DFT results

formula	case	theory	remark	result
MoO(PhMe) adsorbed on Mo(110)	-	rev-vdW-DF2	this method missed its lab check	formation energy taking Mo(s), CH₄(g), H₂O(g) and H₂(g) as the reference states 3.75 eV
aqueous conversion of [NiF(OH)(H2O)4] (octahedral, triplet) to [NiF(OH)(H2O)3] (square pyramidal, triplet)	mass-balanced with liquid-phase water	LC-ωPBE-D3(BJ)/SMD//B3LYP-D4 with no outer waters	not checked against measurements	Gibbs energy change under standard-state conditions at 25 °C 5.3 kJ mol⁻¹
[Si(OCH₃)₃(CH₂CH₂CH₃)···SiH(OSiH₃)₃]‡ transition state on the gas-phase pathway to SiH(OCH₃)₂(CH₂CH₂CH₃) + Si(OCH₃)(OSiH₃)₃	singlet path; second reactant: a molecular model of a hydride; surface modeled: silica	ωB97X-D3(BJ)	-	incipient Si–O bond distance 1.70 Å; MBO of the forming Si–O bond 0.89
a-SiN:H with 20 at.% H (Si₄₄N₆₂H₂₆ model)	reaction Si-N + HF → Si-F + H-N of one molecule with one Si-N bond, attack on Si bonded to 4 N, cleaving one typical 1.8 Å bond to N that links 3 Si, at 113° and 140° to that bond	PBE0-D3(BJ) on r²SCAN+rVV10 geometries	the same calculation in r2SCAN+rVV10 missed its lab check on reaction energies; the glass is a bond-switching model; the attacked bond doesn't fully break	energy change on reaction, starting from the free gas and the gas-free glass (negative when favoured) 0.54 eV
conversion of MoI₄(g) + 3 SiH₃N(CH₃)₂(g) into MoSi₂(s) + SiI₄(g) + 3 HN(CH₃)₂(g) + 3 H₂(g)	-	rev-vdW-DF2	this method missed its lab check, putting depositions too far uphill	electronic energy change of the reaction, ΔE -2.72 eV; ΔG_rxn (200 °C, each gas at 1 bar) -3.96 eV; ΔG_rxn (300 °C, each gas at 1 bar) -4.23 eV; ΔG_rxn (400 °C, each gas at 1 bar) -4.50 eV
an antiparallel bilayer of WS2 on MoS2 in AbA BaB stacking	sites lettered from the bottom, anions in capitals, strained to a common lattice	rev-vdW-DF2 in Quantum ESPRESSO on VASP's geometries	not checked against measurements	electrostatic potential difference (vacuum above minus vacuum below) 35.1 mV
interstitial O₂ molecule in a-InGaO with In:Ga = 1:2	adjacent to a void, where the charge 0 state is a triplet O₂ molecule with no metal bound to either O, Fermi energy at the conduction band edge, relative to gaseous O₂	r2SCAN	a learned potential made the glass; not checked against measurements, and a related check on crystals missed; without dispersion; one site in one model	charged-state formation energy (q = 0) 1.00 eV; charged-state formation energy (q = -1) 0.03 eV
gaseous YH2(NH2)⁻	doublet, anion of: amidodihydridoyttrium	ωB97X-D3(BJ)	-	zero-point energy 0.849 eV; lowest harmonic frequency 88 1/cm; maximum harmonic vibrational wavenumber 3621 1/cm